TiNbO4 (Pnc2) / DFT (r2SCAN) / density of states within about 0.4 eV of the Fermi level 0.440 states/eV per atom / spin polarisation near the Fermi level 77.15 % / largest spin moment on one atom 0.510 μB
ordered Hf0.5Ti0.5VO4 (P1) / DFT (r2SCAN) / volume 10.5 Å³ per atom
TaSbO5 (Pm), N substituting for O (next to 2 Sb), 1 in 20 / DFT (PBEsol) / net spin moment of the cell 1 μB / largest spin moment on one atom 0.673 μB
BaSrPI (R3m) / MACE-MPA-0 (machine-learned potential) / volume 37.6 Å³ per atom
TaMn2Al (Fm-3m), (110) surface, 6.3 Å film / DFT (PBEsol) / net moment 0.84 μB per atom
Al3In3SbAs4P (Cm) / DFT (r2SCAN) / volume 26.1 Å³ per atom
ordered W0.75Mo0.25S0.25Se1.75 (P3m1) / PBE+D3(BJ) / calculated widest gap near the Fermi level 0.760 eV / calculated gap between filled and empty levels 0.760 eV
zinc-blende CuCl (F-43m) / DFT (PBEsol) / calculated band gap 0.52 eV [experimental value: band gap = 3.31 eV]